Simulation summary

BaSeS (Cmcm), two-dimensional crystal, 3 layers by r2SCAN+D3(BJ) => theoretical smallest valence-to-conduction band gap at the same k-point 1.522 eV
WSnS2Se2, Se-site Te (2-fold site) in a sheet, 8.33% Te by DFT-PBEsol => density of states within about 0.4 eV of the Fermi energy 0.340 states/eV per atom
BaPt2Sb2 (C2/m), (110) surface, 9.5 Å film by DFT (LDA) => density of states within about 0.2 eV of the Fermi energy 0.534 states/eV per atom
ordered Ti0.5Zr0.5S2 (C2/c) by HSE06+D3 => onset of the high-absorption region (α ≥ 10/μm) 1.906 eV, reflectance R at λ = 589 nm 33.37 %, refractive index at a wavelength of 589 nm 3.559, optical constant k at λ = 589 nm 0.762, refractive index at a wavelength of 193 nm 2.153, optical constant k at λ = 193 nm 1.668
Ru2GaB (P21/m), Zn substituting for Ga, 1 in 8 by DFT-r2SCAN => unit cell dimension a 2.941 Å, unit cell dimension b 5.962 Å, unit-cell parameter c 5.582 Å, avg. dopant–NN distance (9 neighbors) 2.582 Å, volumetric strain based on volume per atom -0.088 %
Al8C3N4 (R-3m), Al-site Si (next to 3 C), 3.12% Si by DFT-r2SCAN => density of states within about 0.4 eV of the Fermi energy 0.040 states/eV per atom
Li2RuSnO6 (Pnn2) by DFT-r2SCAN => formation enthalpy -1.55 eV/atom
Hf2ZrIrAu2Al3 (Amm2), Zr-site Nb, 1 in 4 by DFT-HSE06 => substitution energy 1.23 eV